Computed values

When monoclinic ZnAs<sub>2</sub>F<sub>8</sub> in C2/c is calculated with r2SCAN+rVV10, the exfoliation energy is 15.9 meV/Å², the exfoliation energy is 42 meV/atom, the layer ionisation energy is 7.58 eV, the layer electron affinity is 2.01 eV and the layer thickness between outermost nuclei is 2.80 Å. When PdV2Se4S2 in C2/m is calculated with r2SCAN+rVV10, the exfoliation energy is 25.7 meV/Å², the exfoliation energy is 83 meV/atom, the layer states at Fermi level is 0.25 per eV per atom, the layer band overlap is 0.42 eV and the layer work function is 5.47 eV. When monoclinic germanium disulphide (GeS<sub>2</sub>) in P2<sub>1</sub>/c is calculated with r2SCAN+rVV10, the exfoliation energy is 10.9 meV/Å², the exfoliation energy is 49 meV/atom, the layer ionisation energy is 6.77 eV, the layer electron affinity is 3.80 eV and the layer thickness between outermost nuclei is 3.57 Å. We ran r2SCAN+rVV10 on monoclinic NaBr·2H<sub>2</sub>O in P2<sub>1</sub>/c and found that its exfoliation energy is 28.5 meV/Å², its exfoliation energy is 61 meV/atom, its exfoliation energy without relaxing the layer is 37.8 meV/Å² and its layer ionisation energy is 6.16 eV. We ran r2SCAN+rVV10 on trigonal CaPdCl<sub>6</sub> in P-31c and found that its exfoliation energy is 11.2 meV/Å², its exfoliation energy is 51 meV/atom, its exfoliation energy from a better stacking is 11.5 meV/Å² and its layer ionisation energy is 8.21 eV. We ran r2SCAN+rVV10 on monoclinic C<sub>10</sub>H<sub>12</sub>CuN<sub>2</sub>O<sub>8</sub>S<sub>2</sub> in P2<sub>1</sub>/c and found that its exfoliation energy is 16.2 meV/Å², its exfoliation energy is 20 meV/atom, its layer ionisation energy is 6.15 eV and its layer electron affinity is 4.16 eV. When orthorhombic Ba<sub>6</sub>Au<sub>2</sub>Zn in Fmmm is calculated with r2SCAN+rVV10, the exfoliation energy is 46.9 meV/Å², the exfoliation energy is 256 meV/atom, the layer states at Fermi level is 0.88 per eV per atom, the layer work function is 2.87 eV and the layer net moment is 2.19 μB per formula unit. We ran r2SCAN+rVV10 on TaSbS4 in P2/m and found that its exfoliation energy is 16.7 meV/Å², its exfoliation energy is 65 meV/atom, its exfoliation energy from a better stacking is 18.4 meV/Å², its layer states at Fermi level is 0.19 per eV per atom and its layer band overlap is 0.21 eV. When monoclinic AsP in P2/m is calculated with r2SCAN+rVV10, the exfoliation energy is 23.5 meV/Å², the exfoliation energy is 92 meV/atom, the exfoliation energy from a better stacking is 26.3 meV/Å², the layer ionisation energy is 5.08 eV and the layer electron affinity is 4.00 eV. We ran r2SCAN+rVV10 on monoclinic CaAu<sub>2</sub>GeSe<sub>2</sub>S<sub>2</sub> in C2 and found that its exfoliation energy is 23.8 meV/Å², its exfoliation energy is 135 meV/atom, its layer ionisation energy is 6.17 eV and its layer electron affinity is 3.75 eV. When orthorhombic GaPoCl in Pnnm is calculated with r2SCAN+rVV10, the exfoliation energy is 17.4 meV/Å², the exfoliation energy is 72 meV/atom, the layer ionisation energy is 6.18 eV and the layer electron affinity is 3.99 eV. We ran r2SCAN+rVV10 on monoclinic CuNiFeTe<sub>3</sub> in P2<sub>1</sub>/m and found that its exfoliation energy is 24.1 meV/Å², its exfoliation energy is 80 meV/atom, its layer states at Fermi level is 0.44 per eV per atom, its layer work function is 4.81 eV and its layer thickness between outermost nuclei is 3.81 Å. When triclinic MoTe<sub>4</sub>Br in P-1 is calculated with r2SCAN+rVV10, the exfoliation energy is 18.8 meV/Å², the exfoliation energy is 87 meV/atom and the layer ionisation energy is 5.31 eV. When BaFe2Cl8 in C2/c is calculated with r2SCAN+U+rVV10, the exfoliation energy is 8.0 meV/Å², the exfoliation energy is 34 meV/atom, the layer ionisation energy is 8.33 eV, the layer electron affinity is 5.43 eV and the layer thickness between outermost nuclei is 5.23 Å. When Ba2NiRuSi2 in P-4m2 is calculated with r2SCAN+rVV10, the exfoliation energy is 42.7 meV/Å², the exfoliation energy is 114 meV/atom, the layer states at Fermi level is 0.98 per eV per atom, the layer work function is 2.52 eV and the layer thickness between outermost nuclei is 5.71 Å. We ran r2SCAN+rVV10 on orthorhombic molybdenum(IV) telluride (MoTe<sub>2</sub>) in Pmn2<sub>1</sub> and found that its exfoliation energy is 21.3 meV/Å², its exfoliation energy is 78 meV/atom, its layer states at Fermi level is 0.17 per eV per atom, its layer band overlap is 0.18 eV and its layer work function is 4.70 eV. We ran r2SCAN+rVV10 on C8H8CuN6O4 in P21/c and found that its exfoliation energy is 14.2 meV/Å², its exfoliation energy is 12 meV/atom, its layer ionisation energy is 3.84 eV and its layer electron affinity is 2.81 eV. When SnPO3F in P21/c is calculated with r2SCAN+rVV10, the exfoliation energy is 20.8 meV/Å², the exfoliation energy is 48 meV/atom, the layer ionisation energy is 6.93 eV and the layer electron affinity is 2.64 eV. When monoclinic SrBiBSe<sub>4</sub> in C2/m is calculated with r2SCAN+rVV10, the exfoliation energy is 22.8 meV/Å², the exfoliation energy is 78 meV/atom, the exfoliation energy without relaxing the layer is 31.9 meV/Å² and the exfoliation energy from a better stacking is 23.6 meV/Å². When BaSn3As3 in R-3 is calculated with r2SCAN+rVV10, the exfoliation energy is 46.0 meV/Å², the exfoliation energy is 139 meV/atom, the exfoliation energy from a better stacking is 67.3 meV/Å², the layer states at Fermi level is 0.49 per eV per atom and the layer work function is 4.93 eV. When orthorhombic Sr<sub>2</sub>LaIr in Amm2 is calculated with r2SCAN+rVV10, the exfoliation energy is 48.9 meV/Å², the exfoliation energy is 205 meV/atom, the layer states at Fermi level is 0.61 per eV per atom, the layer step in vacuum level is 0.11 eV and the layer thickness between outermost nuclei is 5.56 Å. When Cr2MoO8 in Cmm2 is calculated with r2SCAN+U+rVV10, the exfoliation energy is 18.7 meV/Å², the exfoliation energy is 57 meV/atom, the exfoliation energy without relaxing the layer is 26.6 meV/Å², the layer step in vacuum level is 1.02 eV and the layer thickness between outermost nuclei is 2.72 Å. We ran r2SCAN+rVV10 on NbNi2S3 in P21/m and found that its exfoliation energy is 24.1 meV/Å², its exfoliation energy is 72 meV/atom, its layer states at Fermi level is 0.54 per eV per atom, its layer work function is 5.43 eV and its layer thickness between outermost nuclei is 3.09 Å. When Sb3SeI7 in P3m1 is calculated with r2SCAN+rVV10, the exfoliation energy is 13.6 meV/Å², the exfoliation energy is 76 meV/atom and the layer step in vacuum level is 0.08 eV. When InAlSe3 in Cmc21 is calculated with r2SCAN+rVV10, the exfoliation energy is 15.8 meV/Å², the exfoliation energy is 40 meV/atom, the layer ionisation energy is 6.57 eV and the layer electron affinity is 4.67 eV. We ran r2SCAN+rVV10 on orthorhombic antimony(III) oxide fluoride (SbOF) in Pbca and found that its exfoliation energy is 30.3 meV/Å², its exfoliation energy is 80 meV/atom, its layer ionisation energy is 6.53 eV and its layer electron affinity is 2.29 eV. We ran r2SCAN+U+rVV10 on triclinic Ni(AsF<sub>6</sub>)<sub>2</sub> in P-1 and found that its exfoliation energy is 15.5 meV/Å², its exfoliation energy is 23 meV/atom, its layer ionisation energy is 10.77 eV and its layer electron affinity is 5.64 eV. When triclinic C<sub>26</sub>H<sub>22</sub>Bi<sub>2</sub>Br<sub>6</sub>S<sub>4</sub> in P-1 is calculated with r2SCAN+rVV10, the exfoliation energy is 12.7 meV/Å², the exfoliation energy is 26 meV/atom and the layer ionisation energy is 5.39 eV. We ran r2SCAN+rVV10 on rhombohedral Ba<sub>2</sub>AgSi in R3m and found that its exfoliation energy is 36.1 meV/Å², its exfoliation energy is 168 meV/atom, its layer states at Fermi level is 0.57 per eV per atom, its layer work function is 2.94 eV and its layer net moment is 0.93 μB per formula unit. When monoclinic TaTe<sub>3</sub> in P2<sub>1</sub>/m is calculated with r2SCAN+rVV10, the exfoliation energy is 25.1 meV/Å², the exfoliation energy is 78 meV/atom, the layer states at Fermi level is 0.17 per eV per atom, the layer band overlap is 0.33 eV and the layer work function is 4.64 eV. We ran r2SCAN+rVV10 on monoclinic InPaI<sub>6</sub> in C2/m and found that its exfoliation energy is 11.8 meV/Å², its exfoliation energy is 86 meV/atom and its layer ionisation energy is 5.84 eV. We ran r2SCAN+rVV10 on LiSb2F7 in Pnma and found that its exfoliation energy is 53.2 meV/Å², its exfoliation energy is 105 meV/atom and its exfoliation energy without relaxing the layer is 68.8 meV/Å².